LaTbNi2Si4 (Amm2), (011) slab by the study of adsorption in HSE06 (starting from PBEsol's structures) => adsorption energy of N by HSE06 -1.28 eV